Task: estimate the DFT-HSE06 result for CsI<sub>3</sub>Rb<sub>2</sub> in P-3m1.
Answer: density 3.496 g/cm³, mean nearest-neighbour (NN) spacing 3.762 Å, a-axis lattice constant 5.348 Å, cell length c 13.13 Å and mean Rb-site bond distance (CN = 6) 3.740 Å

Task: estimate the DFT-r2SCAN result for ordered Hf<sub>0.5</sub>Ti<sub>0.5</sub>Zn in P4mm.
Answer: density 8.856 g/cm³, mean nearest-neighbour (NN) spacing 2.740 Å, a-axis lattice constant 2.982 Å, cell length c 7.532 Å and Zn-site bond distance averaged over the first neighbor shell 2.877 Å

Task: estimate the DFT-r2SCAN result for Ni<sub>2</sub>W in P6/mmm.
Answer: density 13.77 g/cm³, mean nearest-neighbour (NN) spacing 2.411 Å, a-axis lattice constant 4.063 Å, cell length c 2.540 Å and mean W-site bond distance (CN = 14) 2.649 Å

Task: estimate the DFT-r2SCAN result for PbZr in Cmcm.
Answer: density 9.979 g/cm³, mean nearest-neighbour (NN) spacing 2.995 Å, a-axis lattice constant 4.206 Å, cell length b 10.99 Å, cell length c 4.297 Å and mean Pb-site bond distance (CN = 9) 3.124 Å

Q: What does DFT-r2SCAN give for Cs<sub>2</sub>Li<sub>2</sub>SeTe in P4mm?
A: The density is 4.167 g/cm³, the mean nearest-neighbour (NN) spacing is 3.080 Å, the a-axis lattice constant is 4.867 Å, the cell length c is 8.180 Å and the mean Li-site bond distance (CN = 4) is 2.808 Å.

Q: What does DFT-r2SCAN give for AgBiPb in P6<sub>3</sub>mc?
A: The density is 10.23 g/cm³, the mean nearest-neighbour (NN) spacing is 2.996 Å, the a-axis lattice constant is 4.903 Å, the cell length c is 8.175 Å and the mean Pb-site bond distance (CN = 9) is 3.338 Å.

Q: What does DFT-r2SCAN give for AgAuC<sub>2</sub>Ir<sub>2</sub>Lu<sub>4</sub> in I4/mmm?
A: The density is 13.01 g/cm³, the mean nearest-neighbour (NN) spacing is 2.355 Å, the a-axis lattice constant is 6.857 Å, the cell length c is 7.673 Å and the mean Lu-site bond distance (CN = 2) is 2.424 Å.

Task: estimate the DFT-r2SCAN result for NaK2F3 in I4/mmm.
Answer: density 2.596 g/cm³, mean nearest-neighbour (NN) spacing 2.427 Å, a-axis lattice constant 3.650 Å, cell length c 15.19 Å and mean F-site bond distance (CN = 6) 2.567 Å

Q: What does DFT-r2SCAN give for CoPt<sub>2</sub> in Immm?
A: The density is 17.64 g/cm³, the mean nearest-neighbour (NN) spacing is 2.668 Å, the a-axis lattice constant is 2.708 Å, the cell length b is 3.774 Å, the cell length c is 8.270 Å and the mean Co-site bond distance (CN = 12) is 2.704 Å.

Q: What does DFT-HSE06 give for CdZn5STe4Se in No. 8?
A: The density is 5.376 g/cm³, the mean nearest-neighbour (NN) spacing is 2.535 Å, the a-axis lattice constant is 15.87 Å, the cell length b is 4.247 Å, the cell length c is 10.10 Å and the interaxial angle β in the conventional cell is 105.8 deg.

Task: estimate the DFT-HSE06 result for Li6PN in P-3m1 (2 + 2 superlattice).
Answer: density 1.554 g/cm³, mean nearest-neighbour (NN) spacing 2.189 Å, a-axis lattice constant 3.945 Å, cell length c 13.73 Å, mean P–neighbor distance (11 nearest neighbors) 2.497 Å and mean N–neighbor distance (11 nearest neighbors) 2.369 Å

Task: estimate the DFT-r2SCAN result for As<sub>2</sub>BiIn<sub>4</sub>N in I-4.
Answer: density 6.489 g/cm³, mean nearest-neighbour (NN) spacing 2.412 Å, a-axis lattice constant 5.998 Å, cell length c 11.84 Å and In-site bond distance averaged over the first neighbor shell 2.219 Å

Q: What does DFT-PBEsol give for GePRh<sub>2</sub>Sr in I4mm?
A: The density is 7.492 g/cm³, the mean nearest-neighbour (NN) spacing is 2.537 Å, the a-axis lattice constant is 4.058 Å, the cell length c is 10.69 Å and the mean Sr-site bond distance (CN = 20) is 3.418 Å.

Q: What does DFT-r2SCAN give for O<sub>7</sub>Si<sub>2</sub>SnTi in C2?
A: The density is 4.290 g/cm³, the mean nearest-neighbour (NN) spacing is 1.706 Å, the a-axis lattice constant is 6.853 Å, the cell length b is 8.365 Å, the cell length c is 4.587 Å and the interaxial angle β in the conventional cell is 99.76 deg.

Task: estimate the r²SCAN+D3(BJ) result for CuS<sub>4</sub>Sb in C2/c.
Answer: density 3.438 g/cm³, mean nearest-neighbour (NN) spacing 2.250 Å, a-axis lattice constant 12.51 Å, cell length b 8.507 Å, cell length c 5.782 Å and interaxial angle β in the conventional cell 100.1 deg

Task: estimate the DFT-PBEsol result for CTiV in P-3m1 (4 + 4 superlattice).
Answer: density 5.260 g/cm³, mean nearest-neighbour (NN) spacing 2.044 Å, a-axis lattice constant 2.936 Å, cell length c 18.75 Å, mean V–neighbor distance (3 nearest neighbors) 2.019 Å and mean Ti–neighbor distance (3 nearest neighbors) 2.083 Å